Calculated properties

[r2SCAN] FeSi₄As₄ (space group #1): elastic constant (C44) = 78.7 GPa, elastic constant (C55) = 99.4 GPa, elastic constant (C66) = 95.6 GPa, elastic constant (C14) = -5.4 GPa, elastic constant (C15) = 2.7 GPa, elastic constant (C16) = 4.7 GPa
[r2SCAN] PdCu₂Ga₃ (space group #26): elastic constant (C44) = 43.7 GPa, elastic constant (C55) = 71.8 GPa, elastic constant (C66) = 69.8 GPa
[r2SCAN] ScZr₃F₁₅ (space group #167): elastic constant (C11) = 155 GPa, elastic constant (C12) = 55.0 GPa, elastic constant (C13) = 76.6 GPa, elastic constant (C33) = 193 GPa, elastic constant (C44) = 91.8 GPa, elastic constant (C14) = 41.1 GPa
[r2SCAN+rVV10] Sb₂Se₃ (space group #11): elastic constant (C44) = 31.5 GPa, elastic constant (C55) = 8.7 GPa, elastic constant (C66) = 12.1 GPa, elastic constant (C15) = -1.7 GPa, elastic constant (C25) = 0.8 GPa, elastic constant (C35) = 7.0 GPa